Computed values

Within r²SCAN+D3, VAu$_{2}$ [Cmcm, no. 63] is found to have a μ$_{spin}$(V) of 2.17 μB.